First-principles data

compound & space group & case & experiment & method & result \\
\hline
NdSBr & P21/c & - & density 5.1 g/cm³ (monoclinic, X-ray density) & PBE & ρ_calc 4.86 g/cm³; E_hull (compound itself excluded from the hull) -19 meV per atom \\
platinum antimonide (Pt₇Sb) & #225 & - & - & r2SCAN & modulus of rigidity 33 GPa; Young's modulus (Y) 95 GPa \\
Zn2Be5Se2I10 & P1 & - & - & HSE06 & computed minimum direct band gap 3.98 eV \\
Rb2LiScI6 & I4/m & - & - & r2SCAN+rVV10 & total magnetic moment per atom 0.00 μB per atom \\
BaCuB₂O₅ & #5 & - & - & a test of r2SCAN's magnetic order (no splitting calculated) & mean AM spin splitting at the HSE06 level 0.000 eV \\
lithium cadmium aluminum oxide (LiCd₂AlO₄) & #82 & - & - & r2SCANh & heat of formation -2.04 eV atom⁻¹ \\
lithium silver magnesium sulfide (LiAgMgS₂) & #60 & - & - & PBE & total magnetic moment per atom 0.00 μB per atom \\
sodium lithium oxide (Na₅LiO₃) & #12 & - & - & PBE & cell volume per atom 13.7 A^3/atom \\
hafnium molybdenum silicide (HfMoSi) & #62 & nonmagnetic calculation & - & PBE & computed energy gap 0.00 eV \\
LaNi3B & Imma & - & - & r2SCAN & cell volume per atom 14.3 A^3/atom \\
K₂Na₅O₂I₃ & #139 & - & - & r2SCAN & total magnetic moment per atom 0.00 μB per atom \\
TiSBr & #216 & - & - & r2SCAN+rVV10 & maximum local magnetic moment 0.38 Bohr magnetons; μ_0M_s 0.00 T; magnetic energy difference ΔE = E_other − EFM (lowest-energy other order) -4.3 meV per magnetic atom \\
lithium yttrium antimonide (Li₆YSb₃) & #71 & - & - & r2SCAN & ρ_calc 3.90 g/cm³; E_hull (compound itself excluded from the hull) 51 meV per atom; cohesion energy 2.95 eV atom⁻¹ \\
AgInSiTe₄ & #82 & - & - & HSE06+D3 & cell volume per atom 29.9 A^3/atom \\
Ti3HgN & Pm-3m & - & - & PBEsol & cell volume per atom 14.1 A^3/atom \\
NaMnWBr6 & P312 & - & - & r2SCAN & r2SCAN saturation magnetization μ_0M_s 0.09 T \\